Crystal & Case & Functional & Remark & Result \\
\hline
amorphous InGaZnO4 of low density (5.24 g/cm³) & O atom (bonded to 1 In, 1 Ga and 2 Zn at 1.94 to 2.20 Å), defect-free, quenched sample 7 & r²SCAN & such values missed their lab check; a learned potential made the glass & quadrupole coupling C_Q of ¹⁷O 2.82 MHz; field-gradient asymmetry η 0.48 \\
amorphous In-Zn oxide (In:Zn = 2:1) & O atom (bonded to 2 In and 1 Zn at 1.93 to 2.24 Å), defect-free, quenched sample 2 & LAK on r²SCAN geometries & such values missed their lab check; a learned potential made the glass & quadrupole coupling C_Q of ¹⁷O 5.00 MHz \\
amorphous In-Ga-O with In:Ga = 2:1 & O atom (bonded to 2 In and 2 Ga; 3.85 Å from the defect) at interstitial H (charge -1; as H on metal; nearest metals In at 1.8 Å, In at 2.2 Å, Ga at 2.3 Å, In at 2.6 Å and Ga at 3.5 Å) & r²SCAN & such values missed their lab check; a learned potential made the glass; usually not the lowest form at this charge & quadrupole coupling C_Q of ¹⁷O -3.16 MHz; field-gradient asymmetry η 0.38 \\
non-crystalline In–Ga–Zn oxide with [In]:[Ga]:[Zn] = 3:1:2 & O atom (bonded to 2 In and 2 Zn; 2.61 Å from the defect) at interstitial H (charge -1; as H on metal; nearest metals Zn at 1.7 Å, In at 2.0 Å, Ga at 2.9 Å, Zn at 2.9 Å and Zn at 3.2 Å) & LAK on r²SCAN geometries & such values missed their lab check; a learned potential made the glass; usually not the lowest form at this charge & quadrupole coupling C_Q of ¹⁷O -1.03 MHz \\
non-crystalline In–Ga–Zn oxide with [In]:[Ga]:[Zn] = 4:2:3 & O atom (bonded to 1 Ga and 3 Zn at 1.96 to 2.10 Å), quenched sample no. 5, free of defects & HSE06 on r²SCAN geometries & such values missed their lab check; a learned potential made the glass & quadrupole coupling C_Q of ¹⁷O 3.00 MHz \\
amorphous Ga-Zn-O with Ga:Zn = 2:1 & O atom (bonded to 3 Zn at 1.81 to 1.91 Å), quenched sample no. 2, free of defects & r²SCAN with semicore states & such values missed their lab check; a learned potential made the glass & quadrupole coupling C_Q of ¹⁷O 5.23 MHz \\
amorphous In-Ga-Zn oxide (In:Ga:Zn = 5:1:3) & O atom (neighbours Ga at 1.95 Å (which has 4 O), In at 2.10 Å (6 O), In at 2.12 Å (6 O); 3.27 Å from the defect) at an O vacancy (charge 0; the missing O was bonded to 1 Ga and 2 Zn; nearest metals Ga at 1.6 Å, Zn at 1.7 Å, Zn at 1.7 Å, Zn at 3.0 Å and Zn at 3.2 Å) & LAK on r²SCAN geometries & such values missed their lab check; a learned potential made the glass; the sign means little, as η is near 1 & quadrupole coupling C_Q of ¹⁷O -4.12 MHz; field-gradient asymmetry η 0.83 \\
amorphous In2O3 & O atom (bonded to 4 In; 3.35 Å from the defect) at an O vacancy holding one H (charge -1; as H on metal; the missing O was bonded to 3 In; nearest metals In at 1.8 Å, In at 1.9 Å, In at 2.2 Å, In at 3.5 Å and In at 3.5 Å) & HSE06 on r²SCAN geometries & such values missed their lab check; a learned potential made the glass; it may ionize in a larger cell; metals trap two of the electrons, and in HSE06 such forms are almost never as stable as charge +1 & quadrupole coupling C_Q of ¹⁷O 2.08 MHz \\
non-crystalline In–Ga–Zn oxide with [In]:[Ga]:[Zn] = 1:3:2 & O atom (bonded to 3 Ga; 3.94 Å from the defect) at an O vacancy holding two H (charge +2; as one H on metal and a hydroxyl; the missing O was bonded to 1 Ga and 3 Zn; nearest metals Ga at 1.7 Å, Zn at 2.1 Å, Zn at 2.2 Å, Zn at 2.7 Å and Ga at 3.0 Å) & LAK on r²SCAN geometries & such values missed their lab check; a learned potential made the glass; includes a lasting rearrangement of the glass & quadrupole coupling C_Q of ¹⁷O 3.55 MHz \\
non-crystalline In–Ga–Zn oxide with [In]:[Ga]:[Zn] = 2:1:1 & O atom (bonded to 1 Ga and 2 Zn; 3.41 Å from the defect) at an O vacancy (charge 0; the missing O was bonded to 1 In and 2 Ga; nearest metals In at 1.5 Å, Ga at 1.7 Å, Ga at 2.8 Å, Zn at 3.2 Å and Zn at 3.3 Å) & r²SCAN & such values missed their lab check; a learned potential made the glass & quadrupole coupling C_Q of ¹⁷O 4.75 MHz; field-gradient asymmetry η 0.55 \\
non-crystalline In–Ga–Zn oxide with [In]:[Ga]:[Zn] = 2:1:2 & O atom (bonded to 2 In and 1 Ga; 3.28 Å from the defect) at an O vacancy (charge 0; the missing O was bonded to 2 In, 1 Ga and 1 Zn; nearest metals Zn at 1.5 Å, In at 1.9 Å, Ga at 2.5 Å, In at 2.6 Å and Zn at 3.1 Å) & r²SCAN & such values missed their lab check; a learned potential made the glass & quadrupole coupling C_Q of ¹⁷O 5.21 MHz; field-gradient asymmetry η 0.61 \\